Simulation summary

With DFT-r2SCAN, we obtain for a defect pair of a missing Si atom and a missing Si atom (v_Si–v_Si) in 4H-SiC (Si_k–Si_k site pair, M(q = 0) = 2 μ_B, M(q = -1) = 3 μ_B) (remark: the same atoms are lower as another defect; the spin is unsure; may be a broken-symmetry spin state; such energies were too low in their lab check) a vertical optical emission energy, conduction band to defect, charge 0 before capture of 1.01 eV, an E_abs for electron photoemission to the conduction band from q = -1 (vertical) of 1.65 eV, a vertical transition energy for radiative hole capture, initial charge state -1 of 0.95 eV and a vertical photoionisation energy for hole release from charge state 0 of 1.60 eV. With DD-r2SCAN, we obtain for a Cu-for-Hf substitution (Cu_Hf) in monoclinic HfO2 (space group P2_1/c) (total magnetization (μB): 2 for q = -1, 1 for q = -2, metastable minimum for q = -2) (remark: the spin is unsure; such values missed their lab check) a vertical optical emission energy, conduction band to defect, charge -1 before capture of 3.39 eV and an E_abs for electron photoemission to the conduction band from q = -2 (vertical) of 5.40 eV. Calculations on a Pb-for-Si substitution (Pb_Si) in low quartz (SiO2) (net spin moment: 0 μB for charge 0, 1 μB for charge -1) with DFT-r2SCAN (remark: such energies were too low in their lab check) yield a vertical optical emission energy, conduction band to defect, charge 0 before capture of 1.63 eV, an E_abs for electron photoemission to the conduction band from q = -1 (vertical) of 4.30 eV, a vertical transition energy for radiative hole capture, initial charge state -1 of 2.30 eV and a vertical photoionisation energy for hole release from charge state 0 of 4.97 eV. With DD-r2SCAN, we obtain for a N self-interstitial (N_i) in beta-Si3N4 (total magnetization (μB): 1 for q = 0, 0 for q = -1, metastable minimum for q = 0) (remark: such values missed their lab check) a vertical optical emission energy, conduction band to defect, charge 0 before capture of 2.79 eV, an E_abs for electron photoemission to the conduction band from q = -1 (vertical) of 6.08 eV, a vertical transition energy for radiative hole capture, initial charge state -1 of 0.87 eV and a vertical photoionisation energy for hole release from charge state 0 of 4.16 eV.